Computed values

Calculations on Zr on La's site next to a vacancy of La in hexagonal La2O3 (P-3m1) (in its lowest form at each charge) with HSE06 hybrid DFT (remark: not checked against measurements) yield a change in formation energy at a hydrostatic volume change of -1.5% (charge -2, Fermi level at the valence band top) of 19 meV, a change in formation energy at a hydrostatic volume change of +1.5% (charge -2, Fermi level at the valence band top) of -58 meV, a change in formation energy at -2% biaxial strain in the (001) plane (charge -2, Fermi level at the valence band top) of -107 meV, a change in formation energy at +2% biaxial strain in the (001) plane (charge -2, Fermi level at the valence band top) of -341 meV, a change in formation energy at -1% strain under uniaxial stress along [100] in the most favourable orientation (charge -2, Fermi level at the valence band top) of -81 meV and a change in formation energy at +1% strain under uniaxial stress along [100] in the most favourable orientation (charge -2, Fermi level at the valence band top) of -60 meV.
With HSE06 hybrid DFT, we obtain for a vanadium-on-gallium substitution in zinc-blende GaAs (F-43m, #216) (most stable geometry for each charge state) a change in formation energy at a hydrostatic volume change of -1.5% (charge 0) of 15 meV, a change in formation energy at a hydrostatic volume change of +1.5% (charge 0) of -14 meV, a change in formation energy at -2% biaxial strain in the (001) plane in the most favourable orientation (charge 0) of 11 meV, a change in formation energy at +2% biaxial strain in the (001) plane in the most favourable orientation (charge 0) of -30 meV, a change in formation energy at -1% strain under uniaxial stress along [110] in the most favourable orientation (charge 0) of 4 meV and a change in formation energy at +1% strain under uniaxial stress along [110] in the most favourable orientation (charge 0) of -7 meV.
Calculations on a calcium-on-gallium substitution next to an oxygen vacancy defect in β-Ga2O3 (C2/m, #12) (most stable geometry for each charge state) with HSE06 hybrid DFT (remark: not checked against measurements) yield a change in formation energy at a hydrostatic volume change of -1.5% (charge +1, Fermi level at the valence band top) of 152 meV, a change in formation energy at a hydrostatic volume change of +1.5% (charge +1, Fermi level at the valence band top) of -174 meV, a change in formation energy at -2% biaxial strain in the (001) plane (charge +1, Fermi level at the valence band top) of 165 meV, a change in formation energy at +2% biaxial strain in the (001) plane (charge +1, Fermi level at the valence band top) of -206 meV, a change in formation energy at -1% strain under uniaxial stress along [100] (charge +1, Fermi level at the valence band top) of 20 meV and a change in formation energy at +1% strain under uniaxial stress along [100] (charge +1, Fermi level at the valence band top) of -38 meV.
With HSE06 hybrid DFT, we obtain for an aluminum-on-tin substitution next to an indium-on-tin substitution in rutile SnO2 (P42/mnm, #136) (most stable geometry for each charge state) (remark: the pair may not be bound; not checked against measurements) a change in formation energy at a hydrostatic volume change of -1.5% (charge -2, Fermi level at the valence band top) of -44 meV, a change in formation energy at a hydrostatic volume change of +1.5% (charge -2, Fermi level at the valence band top) of 34 meV, a change in formation energy at -2% biaxial strain in the (001) plane (charge -2, Fermi level at the valence band top) of -19 meV, a change in formation energy at +2% biaxial strain in the (001) plane (charge -2, Fermi level at the valence band top) of -22 meV, a change in formation energy at -1% strain under uniaxial stress along [100] (charge -2, Fermi level at the valence band top) of 4 meV and a change in formation energy at +1% strain under uniaxial stress along [100] (charge -2, Fermi level at the valence band top) of 5 meV.